Formula; Space group; Functional; Remark; ΔHf [eV/atom]
Hf4ZrC2N3; C2/m; HSE06; doubtful: it includes the strain energy of another functional's geometry; -1.6
Ta4GaTe4S4; F-43m; MS1; -; -0.7
Au₃Zn; R3̄m, #166; r2SCAN+SOC; doubtful: it includes the strain energy of another functional's geometry; -0.1
ordered Cs₀.₇₅Rb₀.₂₅ScS₂; R3m, #160; PBEsol; -; -1.8
Zn₃Mo₂O₉; P2₁/m, #11; MS1; doubtful: it includes the strain energy of another functional's geometry; -1.8
ordered Y₂NBr₁.₅Cl₁.₅; Cm, #8; r2SCAN; -; -2.4
CaTiIr₂Ge; I4̄m2, #119; r2SCAN+D3(BJ)+SOC; -; -0.7
ordered In₀.₅Al₀.₅As₀.₂₅Sb₀.₇₅; P1, #1; PET-OMAD-S+D3(BJ) (machine-learned potential); -; 0.0